DFT results

| compound | space group | system | theory | lowest q = 0 optical phonon frequency ν_opt (minus sign if imaginary) [1/cm] |
|---|---|---|---|---|
| InGa4AlP6 | R3 | +2% biaxial strain in the (0001) plane | GGA-PBEsol | 69.23 |